First-principles data

According to DFT-r2SCAN, Ca2ScSbO6 (R3, no. 146) has a dh of 15.2 pC/N, a minimum principal piezoelectric strain coefficient for a field along the polar axis of -7.4 pC/N, a highest piezoelectric charge constant in shear of 28.1 pC/N and a maximum thickness-shear electromechanical coupling coefficient k² of 17.2 %.

According to DFT-r2SCAN, KHoTi2O6 (Pmc21, no. 26) has a dh of 18.7 pC/N, a minimum principal piezoelectric strain coefficient for a field along the polar axis of -4.7 pC/N, a highest piezoelectric charge constant in shear of 70.7 pC/N and a maximum thickness-shear electromechanical coupling coefficient k² of 36.8 %.

According to DFT-r2SCAN, Ba3O2(O2) (Imm2, no. 44) has a dh of 4.9 pC/N, a minimum principal piezoelectric strain coefficient for a field along the polar axis of -3.7 pC/N, a highest piezoelectric charge constant in shear of 11.4 pC/N and a maximum thickness-shear electromechanical coupling coefficient k² of 3.1 %.

At the DFT-r2SCAN level, B2O3 (Fdd2, no. 43) shows a dh of 3.9 pC/N, a minimum principal piezoelectric strain coefficient for a field along the polar axis of -2.2 pC/N and a highest piezoelectric charge constant in shear of 5.6 pC/N.

According to DFT-r2SCAN, Na2SiS3 (Cmc21, no. 36) has a dh of 1.8 pC/N, a minimum principal piezoelectric strain coefficient for a field along the polar axis of -3.1 pC/N, a highest piezoelectric charge constant in shear of 7.6 pC/N and a maximum thickness-shear electromechanical coupling coefficient k² of 2.0 %.

According to r²SCAN+rVV10, Ag2MgI4 (I-42m, no. 121) has a dh of 0.0 pC/N, a highest piezoelectric charge constant in shear of 32.2 pC/N and a maximum thickness-shear electromechanical coupling coefficient k² of 10.2 %.

According to DFT-r2SCAN, Li2CaGeO4 (Pmn21) has a dh of 2.4 pC/N, a minimum principal piezoelectric strain coefficient for a field along the polar axis of -10.1 pC/N, a highest piezoelectric charge constant in shear of 35.3 pC/N and a maximum thickness-shear electromechanical coupling coefficient k² of 18.2 %.

According to r²SCAN+rVV10, Zn2(NH2)F3 (C2) has a dh of 12.2 pC/N, a minimum principal piezoelectric strain coefficient for a field along the polar axis of -8.6 pC/N, a highest piezoelectric charge constant in shear of 29.5 pC/N and a maximum thickness-shear electromechanical coupling coefficient k² of 16.4 %.